We ran AM05 on Ru₅CoLu₂B₄ [Cmmm, No. 65] (-1% biaxial strain in the (010) plane) and found that its volume is 12.2 Å³/atom.